Compound, Space group, Functional, Electron mobility in the photodiode [cm² V⁻¹ s⁻¹], Photodiode hole mobility μh [cm² V⁻¹ s⁻¹]
Zn2Pb3O8, "C2/m, monoclinic", AMSET (on r²SCAN's bands), 486.9, 6.0